Computed values

1. Pd3Mg (Fmmm, orthorhombic): DFT (PBEsol) incompressibility 152 GPa
2. Cu5In (Cmmm, orthorhombic), zinc incorporated on the copper sublattice (Zn_Cu) (site 1 of 3), 1 in 30: OFR2 (remark: doubtful: it includes the strain energy of another functional's geometry) substitutional energy 0.00 eV
3. TiTa5Pt2 (P-4m2, tetragonal): DFT (PBEsol) C33 447.3 GPa, C44 86.22 GPa, Poisson's ratio (Hill) 0.293, v_L (polycrystal) 4.801 km/s, polycrystalline transverse sound velocity 2.598 km/s, elastic-constant Debye temperature T_D 337.9 K
4. Pt3Cu2 (P-3m1): DFT (PBEsol) (remark: without LO-TO splitting) top zone-centre optical mode 248 1/cm
5. (100)-oriented NbNiSi surface (Pnma, orthorhombic), 9.3 Å film: SevenNet-0 (machine-learned potential) E_surf 2.46 J m⁻²
6. (100)-oriented La4InTe3 surface (I4/mmm, tetragonal), 6.4 Å film: HSE06 hybrid DFT work function Φ 3.19 eV
7. Hf2ZrS2Se4 (C2/m), sheet, 2 layers: rVV10 hole effective mass (harmonic mean over directions) 0.201 m_e
8. MoZnInF6 (P312, trigonal), neutral native indium interstitial (In_i), 27-atom cell: r2SCAN meta-GGA maximum atom-resolved spin moment 1.978 μ_B
9. Hf3Ge2 (P4/mbm), (101) surface, 9.7 Å film: r2SCAN meta-GGA mean nearest-neighbour (NN) spacing 2.684 Å, distance between the top and bottom atomic planes of the slab 9.021 Å, shortest interatomic contact 2.580 Å
10. Ti7CuAl6 (P2/m, monoclinic), molybdenum incorporated on the titanium sublattice (Mo_Ti) (site 2 of 4), 1 in 14: DFT-LDA (remark: doubtful: it includes the strain energy of another functional's geometry) substitutional energy 0.34 eV
11. (110)-oriented V4Cr5 surface (I4/mmm, tetragonal), 12.2 Å film: HISS DOS within ~0.2 eV of E_F 0.589 states/eV per atom
12. Cd5CuZnSTe6 (P1, triclinic), close pair: mBEEF (remark: doubtful: it includes the strain energy of another functional's geometry) binding energy E_b of the defect pair (negative for attraction) -0.168 eV
13. (010)-oriented CuSnSbSe3 surface (P2_1/m, monoclinic), 4.0 Å film: HSE06 hybrid DFT (remark: doubtful: it includes the strain energy of another functional's geometry) E_surf 0.14 J m⁻²
14. Cd6Se4TeS (C222, orthorhombic): EV93 electron effective mass m* 0.12 m_e
15. NiGaO3 (R-3): PET-OMat-S (machine-learned potential) incompressibility 157 GPa
16. SrTl2SnCl6 (R3, rhombohedral): DFT (PBEsol) cell length a 7.676 Å, c-axis lattice parameter 18.95 Å
17. Fe9Co2Pt (P4/mmm, tetragonal), neutral cobalt vacancy (V_Co), 24-atom cell: HSEsol DOS within ~0.4 eV of E_F 0.351 states/eV per atom, spin polarisation in the vicinity of the Fermi level -41.95 %, total spin moment m_s of the cell 59.56 μ_B, maximum atom-resolved spin moment 3.246 μ_B
18. LaY2Sc3O9 (Cm): DD-r2SCANH calculated band gap 5.60 eV
19. Hf2Sn2S5Se3 (P3m1, trigonal), arsenic incorporated on the sulfur sublattice (As_S) (site 4 of 5), 1 in 15: r2SCAN+D3(BJ) cell length a 3.694 Å, c-axis lattice parameter 24.27 Å, mean dopant–neighbour distance over the 3 closest atoms 2.670 Å, lattice volume change on a per-atom basis 0.510 %
20. TiPt4S4Se6 (P3m1, trigonal), neutral platinum antisite on the selenium site (Pt_Se) (site 3 of 6), 45-atom cell: SCAN+rVV10 DOS within ~0.4 eV of E_F 0.177 states/eV per atom
21. (11-20)-oriented BaPd2Au surface (R-3m, rhombohedral), 9.2 Å film: HSE06 hybrid DFT calculated band gap 0.00 eV
22. Cs2SrZn2S4 (C2/m), (010) surface, 8.1 Å film: optB88-vdW (remark: doubtful: it includes the strain energy of another functional's geometry) E_surf 0.62 J m⁻²
23. TiCoGe (Pnma, orthorhombic): DFT-LDA DOS within ~0.4 eV of E_F 0.765 states/eV per atom
24. Sc4SiSe3 (I4/mmm), (100) surface, 13.5 Å film: DFT-LDA (remark: doubtful: it includes the strain energy of another functional's geometry) E_surf 0.83 J m⁻²